Simulation summary

We ran r²SCAN on orthorhombic PtSnSe [Pca2₁] (at 300 K) and found that its wavenumber below which vibrational modes carry 50% of the heat current is 46 1/cm and its wavenumber below which vibrational modes carry 90% of the heat current is 86 1/cm. When ScSbTe3 [Pnma] (at 600 K) is calculated with r2SCAN+rVV10, the wavenumber below which vibrational modes carry 50% of the heat current is 28 1/cm and the wavenumber below which vibrational modes carry 90% of the heat current is 80 1/cm. When orthorhombic EuI₂ (europium(II) iodide) [Pbca] (at 300 K) is calculated with r2SCAN+rVV10, the wavenumber below which vibrational modes carry 50% of the heat current is 23 1/cm and the wavenumber below which vibrational modes carry 90% of the heat current is 73 1/cm. We ran r2SCAN+rVV10 on orthorhombic Rb₂PtSe₂ [Immm] (at 600 K) and found that its wavenumber below which vibrational modes carry 50% of the heat current is 40 1/cm and its wavenumber below which vibrational modes carry 90% of the heat current is 94 1/cm. When NASICON-type CsHf₂(PO₄)₃ (at 600 K) is calculated with r²SCAN, the wavenumber below which vibrational modes carry 50% of the heat current is 59 1/cm and the wavenumber below which vibrational modes carry 90% of the heat current is 186 1/cm. When cubic BiIrS [P2₁3] (at 300 K) is calculated with r²SCAN, the wavenumber below which vibrational modes carry 50% of the heat current is 57 1/cm and the wavenumber below which vibrational modes carry 90% of the heat current is 92 1/cm. We ran r²SCAN on trigonal Ca₃Cu₂Zn₂As₄ [P3̄m1] (at 300 K) and found that its wavenumber below which vibrational modes carry 50% of the heat current is 55 1/cm and its wavenumber below which vibrational modes carry 90% of the heat current is 119 1/cm. When Sr3Ca3As4P2 [P-62m] (at 300 K) is calculated with r2SCAN+rVV10, the wavenumber below which vibrational modes carry 50% of the heat current is 50 1/cm and the wavenumber below which vibrational modes carry 90% of the heat current is 100 1/cm. When tetragonal Ga₂SbP [P4̄m2] (at 300 K) is calculated with r2SCAN+rVV10, the wavenumber below which vibrational modes carry 50% of the heat current is 52 1/cm and the wavenumber below which vibrational modes carry 90% of the heat current is 88 1/cm. We ran r2SCAN+rVV10 on orthorhombic Ba₂MnTeSe₂ [Pnma] (at 300 K) and found that its wavenumber below which vibrational modes carry 50% of the heat current is 35 1/cm and its wavenumber below which vibrational modes carry 90% of the heat current is 81 1/cm. When cubic Ca₆GeO₈ [Fm3̄m] (at 300 K) is calculated with r²SCAN, the wavenumber below which vibrational modes carry 50% of the heat current is 78 1/cm and the wavenumber below which vibrational modes carry 90% of the heat current is 215 1/cm. When orthorhombic Cu₂CdSnTe₂Se₂ [Fmm2] (at 300 K) is calculated with r2SCAN+rVV10, the wavenumber below which vibrational modes carry 50% of the heat current is 27 1/cm and the wavenumber below which vibrational modes carry 90% of the heat current is 65 1/cm.